Simulation summary

Crystal, Symmetry, Functional, Lightness in the CIE L*a*b* color space, CIELAB a*, Colour coordinate b*, Colour coordinate C* (CIELAB)
tetragonal V₅Mo₄Ni, #123, r²SCAN, 81, 2, 2, 2
tetragonal AgHg₂GaSe₄, #121, r2SCAN+rVV10, 64, -4, 8, 9
tetragonal YSc₂Ag, #99, r²SCAN, 76, 2, 4, 5
cubic Ca₃Pd₄Sn₄, #217, r²SCAN, 76, 6, 1, 6
rhombohedral CsEuS₂, #166, r2SCAN+rVV10, 43, 0.00, -6, 6
orthorhombic Y₆Zn₂Sb, #71, r²SCAN, 76, 2, 6, 6
Sc5MgAs6, C2/m, r²SCAN, 67, 3, -2, 3
tetragonal Sc₂HfAs₂, #127, r²SCAN, 73, -2, 5, 6